Compound & Symmetry & System & Functional & Remark & Polycrystalline longitudinal sound velocity [km/s] & Polycrystalline shear wave velocity [km/s] & Debye temperature derived from elastic moduli [K] & measured \\
\hline
TaNi2Al & Fm-3m & - & PET-OMat-S (machine-learned potential) & - & 5.124 & 2.295 & 325.1 & Debye temperature = 299 K (Heusler) \\
tiemannite (mercury selenide) & - & - & SG4 & - & 2.948 & 1.330 & 145.3 & Debye temperature = 151 K (zincblende, from elastic constants, low-temperature limit) \\
tetragonal CaCoAuSiGe & P$\bar{4}$m2 & SL with (m, n) = (2, 2) & DFT (PBEsol) & - & 4.683 & 2.533 & 326.4 & - \\
HfFeZn2Ag2 & P-4m2 & 2 + 2 superlattice & r2SCAN meta-GGA & - & 4.282 & 2.268 & 297.8 & - \\
Zn2C & Fm-3m & - & DFT (PBEsol) & - & 6.076 & 3.438 & 507.2 & - \\
rock-salt PbSe & Fm-3m & - & DFT (PBEsol) & - & 3.358 & 1.904 & 206.6 & longitudinal speed of sound = 3220 m/s (NaCl type), transverse speed of sound = 1760 m/s (NaCl type), Debye temperature = 144 K \\
tetragonal Mn$_{2}$CoIrPt$_{4}$ & P4/mmm & SL with (m, n) = (1, 1) & DFT (PBEsol) & - & 4.846 & 2.663 & 369.3 & - \\
orthorhombic Ni$_{2}$MnFe & Pmma & SL with (m, n) = (2, 2) & DFT (PBEsol) & not the ground state & 6.463 & 3.610 & 544.6 & - \\
V6MoFe & Pm-3 & - & MACE-MPA-0 (machine-learned potential) & - & 5.534 & 2.651 & 376.3 & - \\
tetragonal CaCoAuGe$_{2}$ & I$\bar{4}$m2 & - & DFT (PBEsol) & - & 4.268 & 2.241 & 285.6 & - \\
rhombohedral TaCoNiAl & R$\bar{3}$m & SL with (m, n) = (2, 2) & DFT (PBEsol) & - & 5.343 & 2.485 & 355.8 & - \\
Fe2NiGa & F-43m & - & PET-OMat-S (machine-learned potential) & - & 5.606 & 2.972 & 433.7 & - \\